Computed values

## intermetallic FeCo4 (space group I4/m), (110) face, 4.4 Å thick film
r²SCAN results
density of states within about 0.2 eV of the Fermi level: 0.781 states/eV per atom
spin polarisation near the Fermi level: -54.60 %
largest spin moment on one atom: 2.872 μB

## lanthanum zirconium niobium nitride LaZrNbN3 (space group P2_1/m), (010) face, 9.9 Å thick film
GGA-PBEsol results
density of states within about 0.2 eV of the Fermi level: 0.463 states/eV per atom

## La5Ir2Zn5 (space group C2/m), (100) surface, 5.7 Å film
GGA-PBEsol results
density of states within about 0.2 eV of the Fermi level: 0.785 states/eV per atom

## calcium rhodium indium germanide Ca3RhIn3Ge2, slab cut parallel to the (10-10) plane, thickness ≈ 13 Å, indices referred to the ordered cell, Sr substituted for the outermost Ca
GGA-PBEsol results
density of states within about 0.2 eV of the Fermi level: 0.658 states/eV per atom

## intermetallic Ta3W2Mo2 (space group P-1)
r²SCAN results
density of states within about 0.2 eV of the Fermi level: 0.587 states/eV per atom

## NbWMo4 (space group Cmm2)
rev-vdW-DF2 results
density of states within about 0.2 eV of the Fermi level: 0.523 states/eV per atom

## intermetallic Nb7Ru (space group I4/mmm), (100) face, 11.4 Å thick film
HSE06 results
remark: doubtful
density of states within about 0.2 eV of the Fermi level: 0.656 states/eV per atom

## intermetallic Zr3Pt2AuAl3 (space group P-62m), (10-10) face, 11.8 Å thick film
HSE12s results
density of states within about 0.2 eV of the Fermi level: 0.407 states/eV per atom

## VRh3 (space group Pm-3m), (111) surface, 4.3 Å film
MVS results
density of states within about 0.2 eV of the Fermi level: 1.277 states/eV per atom

## intermetallic SrYAu2Zn2 (space group P-3m1), (11-20) face, 4.5 Å thick film
HSE06 results
remark: doubtful
density of states within about 0.2 eV of the Fermi level: 0.708 states/eV per atom

## intermetallic Mg3Gd2Ni2 (space group Cmmm)
HSE06 results
density of states within about 0.2 eV of the Fermi level: 0.451 states/eV per atom
spin polarisation near the Fermi level: 8.33 %
largest spin moment on one atom: 7.158 μB

## zirconium selenide Zr3Se (space group I-4), (110) face, 7.8 Å thick film
GGA-PBEsol results
density of states within about 0.2 eV of the Fermi level: 1.065 states/eV per atom